First-principles data

Task: estimate the HSE06 result for K₂CdZnP₂ (space group P6̄m2).
Answer: lattice constant a 4.264 Å, lattice constant c 10.15 Å, density 3.304 g/cm³ and mean distance to the nearest neighbour 2.813 Å

Q: What does r2SCAN give for chalcopyrite silver gallium selenide?
A: The lattice constant a is 6.009 Å, the lattice constant c is 11.01 Å, the density is 5.604 g/cm³, the mean distance to the nearest neighbour is 2.480 Å and the shortest distance from Ag to another atom is 2.650 Å.
Experimentally, AgGaSe2 (I-42d) has a = 5.992, c = 10.886 Å (chalcopyrite) and a density of 5.84 g/cm³ (chalcopyrite, X-ray).